According to PBEsol ΔSCF on r2SCAN+rVV10 geometries, a C atom (in C6H15O3Ti; bonded to H, O and 2 C; one of 2 alike) of the adsorbed product of the step O-Ti(OiPr)3* + H2O → O-Ti(OH)(OiPr)2* + iPrOH (earlier: Ti(OiPr)4 binds at O-H and loses OiPr as iPrOH) on a-InGaZnO₄ functionalized with OH at 6.9 groups/nm² (coverage 0.86 × 10¹⁴ cm⁻²) (remark: its lab check passed, but had no case like this; one small patch, and a learned potential made the glass; the surface is metastable, as it has a lower form; the product may have lower forms) has a core-level C 1s binding energy (from the vacuum level of the adsorbate-free surface, calibrated to one measured line) of 291.36 eV.
According to PBEsol ΔSCF on r2SCAN+rVV10 geometries, a C atom (bonded to 3 H and O; one of 4 alike) of intact adsorbed Hf(OMe)4 on amorphous SiO₂ with a surface fluorine density of 4.1 nm⁻² (coverage 0.69 × 10¹⁴ cm⁻²) (remark: its lab check passed, but had no case like this; one small patch, and a learned potential made the glass; the surface is metastable, as it has a lower form; at best metastable, as a reacted form is lower) has a core-level C 1s binding energy (from the vacuum level of the adsorbate-free surface, calibrated to one measured line) of 292.28 eV.
At the r2SCAN ΔSCF on r2SCAN+rVV10 geometries level, a C atom (in C6H17HfN3; bonded to 3 H and N; 4.6 Å above the adsorbate-free surface's top heavy atom; one of 3 alike) of reacted Hf(NMe2)4 (split into C6H17HfN3 (on N and Si), H (on N) and C2H6N (on Si)) on adsorbate-free β-Si₃N₄(101̄0) (coverage 0.76 × 10¹⁴ cm⁻²) (remark: its lab check passed, but had no case like this; other products may be lower) shows a core-level C 1s binding energy (from the vacuum level of the adsorbate-free surface, calibrated to one measured line) of 292.38 eV.
According to PBEsol ΔSCF on r2SCAN+rVV10 geometries, a C atom (bonded to 3 H and C; one of 2 alike) of intact adsorbed acetylacetone (enol) on bare (11̄02) surface of α-Al₂O₃ (coverage 0.82 × 10¹⁴ cm⁻²) (remark: at best metastable, as a reacted form is lower) has a core-level C 1s binding energy (from the vacuum level of the adsorbate-free surface, calibrated to one measured line) of 291.26 eV.
According to PBEsol ΔSCF on r2SCAN+rVV10 geometries, a C atom (in C4H12N2Ti; bonded to 3 H and N; C-N 1.46 Å; one of 3 alike) of the adsorbed product of the step Ti(NMe2)3* → Ti(NMe2)2* + NMe2* (earlier: Ti(NMe2)4 dissociates at its bond to NMe2) on bare Mo(110) (coverage 0.89 per nm²) (remark: its lab check passed, but had no case like this; the product may have lower forms) has a core-level C 1s binding energy (from the Fermi level, calibrated to one measured line) of 285.45 eV.
At the r2SCAN ΔSCF on r2SCAN+rVV10 geometries level, a C atom (bonded to 3 H and C; C-C 1.53 Å; one of 2 alike) of intact adsorbed GaEt3 on hydroxylated m-ZrO₂(1̄11) slab with 4.5 bridge-bonded OH per nm² of surface (coverage 0.75 × 10¹⁴ cm⁻²) (remark: its lab check passed, but had no case like this; a bond of the surface opens) shows a core-level C 1s binding energy (from the vacuum level of the adsorbate-free surface, calibrated to one measured line) of 289.04 eV.
At the PBEsol ΔSCF on r2SCAN+rVV10 geometries level, a C atom (in C7H12HfNO; bonded to 3 H and N; one of 2 alike) of the adsorbed product of the step O-Hf(C5H5)(NMe2)2* + H2O → O-Hf(C5H5)(NMe2)(OH)* + HNMe2 (earlier: HfCp(NMe2)3 binds at O-H and loses NMe2 as HNMe2) on amorphous HfO2 with 6.7 OH per nm² (coverage 0.84 per nm²) (remark: its lab check passed, but had no case like this; one small patch, and a learned potential made the glass; the product may have lower forms) shows a core-level C 1s binding energy (from the vacuum level of the adsorbate-free surface, calibrated to one measured line) of 290.04 eV.
According to PBEsol ΔSCF on r2SCAN+rVV10 geometries, a C atom (bonded to 2 C and O) of intact adsorbed phenol on Si(100)-p(2×2) (clean, buckled dimers) (coverage 0.85 × 10¹⁴ cm⁻²) (remark: less sure, as electrons probably drifted into a level that the hole pulls down) has a core-level C 1s binding energy (from the vacuum level of the adsorbate-free surface, calibrated to one measured line) of 290.80 eV.
At the r2SCAN ΔSCF on r2SCAN+rVV10 geometries level, a C atom (in CH3Zn; bonded to 3 H and Zn) of reacted ZnMe2 (split into CH3Zn (on Ru) and CH3 (on Ru)) on O(2×2)/Ru(0001) surface with hcp-site O at 1/4 ML coverage (coverage 0.99 × 10¹⁴ cm⁻²) (remark: its lab check passed, but had no case like this; other products may be lower) shows a core-level C 1s binding energy (from the Fermi level, calibrated to one measured line) of 282.85 eV.